Calculated properties

Si3N4 (amorphous, surface NH2: 4.3 nm⁻², surface NH: 4.3 nm⁻²), etch step (*N)2SiF2 + HCl(g) → (*N)SiClF2 + *NH (HCl breaking the Si-N back bond; once the site has reacted with 1 HF), at the Si that starts bonded to F at 1.59, F at 1.61, N at 1.73 and N at 1.75 Å, whose 1.73 Å bond breaks, 1.16 nm² cell by r2SCAN+rVV10 (remark: one patch of a glass that a learned potential made; one site of one small amorphous model; the surface is metastable, as it has a lower form) -> calculated E_gap (thin slab, incl. surface states, before reaction) 4.02 eV, calculated gap between the highest occupied and lowest unoccupied levels of the thin slab at the TS, including surface states 3.59 eV